Computed values

When tricarbonyl(trimethylenemethane)ruthenium adsorbed on a full inhibitor layer of HCOOH (bound by HCOOH → CHO2* + ½ H2; 7.6 per nm²), less one molecule per cell, on clean (0001) surface of ruthenium (1.57 nm² surface unit cell) is calculated with rev-vdW-DF2//r2SCAN+rVV10 (remark: not checked against measurements; the inhibitors move aside, over an unknown barrier), the adsorption energy of the intact molecule, negative when bound is -0.54 eV. We ran optB88-vdW//r2SCAN+rVV10 on bis(ethylcyclopentadienyl)ruthenium adsorbed on a full inhibitor layer of butylphosphonic acid (bound by BuPO3H2 + OH* → PC4H10O3* + H2O; 0.7 per nm²) on SiOCH, modeled as methylated amorphous SiO2 with 2.8 Si-CH3 and 1.4 OH per nm² (1.45 nm² surface unit cell) (remark: not checked against measurements; one patch of a glass that a learned potential made; the slab may have a lower form) and found that its adsorption energy of the intact molecule, negative when bound is -1.16 eV. We ran HSE06-D3(BJ)//r2SCAN+rVV10 on bis(cyclopentadienyl)dihydridomolybdenum adsorbed on amorphous Si3N4 with 4.3 NH2 and 4.3 NH per nm² (1.16 nm² cell) (remark: not checked against measurements; one patch of a glass that a learned potential made; the slab has a lower form) and found that its adsorption energy of the intact molecule, negative when bound is -0.99 eV. When tricarbonyl(trimethylenemethane)ruthenium adsorbed on a full inhibitor layer of (dimethylamino)trimethylsilane (bound by SiMe3(NMe2) → SiC5H14N* + ½ H2; 2.0 per nm²), less one molecule per cell, on clean (110) surface of molybdenum (1.54 nm² surface unit cell) is calculated with optB88-vdW//r2SCAN+rVV10 (remark: not checked against measurements; the adsorbed molecule has taken so much charge that it has all but reacted), the adsorption energy of the intact molecule, negative when bound is -4.88 eV. We ran rev-vdW-DF2//r2SCAN+rVV10 on MoCl5 adsorbed on a-HfO2 slab with 6.7 surface OH per nm² (1.19 nm² surface unit cell) (remark: not checked against measurements; includes a rearrangement of the surface; one patch of a glass that a learned potential made) and found that its adsorption energy of the intact molecule, negative when bound is -2.46 eV. When MoO2Cl2 adsorbed on a full inhibitor layer of acetic acid (bound by AcOH → C2H3O2* + ½ H2; 5.6 per nm²) on bare TiN(100) (1.78 nm² cell) is calculated with optB88-vdW//r2SCAN+rVV10 (remark: not checked against measurements; the adsorbed precursor is ionized, so this holds only at about one per cell), the adsorption energy of the intact molecule, negative when bound is -0.79 eV. When MoCl5 adsorbed on a full inhibitor layer of butanethiol (bound by BuSH + OH* → C4H9S* + H2O; 3.1 per nm²) on amorphous Ta2O5 with 4.7 OH per nm² (1.27 nm² cell) is calculated with r2SCAN+rVV10 (remark: not checked against measurements; one patch of a glass that a learned potential made; other bonds change too; the slab has a lower form), the adsorption energy of the intact molecule, negative when bound is -1.40 eV. When bis(ethylcyclopentadienyl)ruthenium adsorbed on a full inhibitor layer of butanethiol (bound by BuSH → C4H9* + S* + ½ H2; 2.7 per nm²), less one molecule per cell, on clean (110) surface of tungsten (1.48 nm² surface unit cell) is calculated with rev-vdW-DF2//r2SCAN+rVV10 (remark: not checked against measurements), the adsorption energy of the intact molecule, negative when bound is -1.42 eV. We ran optB88-vdW//r2SCAN+rVV10 on butylphosphonic acid adsorbed on hydroxylated monoclinic ZrO2(-111), with 4.5 bridging OH per nm² (1.33 nm² cell) (remark: not checked against measurements; includes a rearrangement of the surface) and found that its adsorption energy of the intact molecule, negative when bound is -2.44 eV. We ran HSE06-D3(BJ)//r2SCAN+rVV10 on bis(ethylbenzene)molybdenum adsorbed on a full inhibitor layer of acetic acid (bound by AcOH + OH* → C2H3O2* + H2O; 5.4 per nm²), less one molecule per cell, on amorphous Al2O3 with 7.2 OH per nm² (1.11 nm² cell) (remark: not checked against measurements; one patch of a glass that a learned potential made; the reference layer relaxed to a lower form; the slab has a lower form) and found that its adsorption energy of the intact molecule, negative when bound is -0.72 eV. When MoCl5 adsorbed on a full inhibitor layer of acetylacetone (enol) (bound by Hacac → C5H7O2* + ½ H2; 2.7 per nm²), less one molecule per cell, on bare Co(0001) (1.47 nm² cell) is calculated with r2SCAN+rVV10 (remark: not checked against measurements; the inhibitors move aside, over an unknown barrier), the adsorption energy of the intact molecule, negative when bound is -4.50 eV. When SiHCl3 adsorbed on bare Ge(100) in the p(2×2) buckled-dimer reconstruction (1.28 nm² surface unit cell) is calculated with optB88-vdW//r2SCAN+rVV10 (remark: not checked against measurements), the adsorption energy of the intact molecule, negative when bound is -0.52 eV. When acetylacetone (enol) adsorbed on bare C54-TiSi2(001) (1.57 nm² cell) is calculated with rev-vdW-DF2//r2SCAN+rVV10 (remark: not checked against measurements; the slab has a lower form), the adsorption energy of the intact molecule, negative when bound is -2.29 eV. We ran r2SCAN+rVV10 on dichlorobis(cyclopentadienyl)hafnium adsorbed on a full inhibitor layer of acetylacetone (enol) (bound by Hacac → C5H7O2* + ½ H2; 2.7 per nm²) on clean (111) surface of copper (1.48 nm² surface unit cell) (remark: not checked against measurements; the inhibitors move aside, over an unknown barrier) and found that its adsorption energy of the intact molecule, negative when bound is -0.84 eV.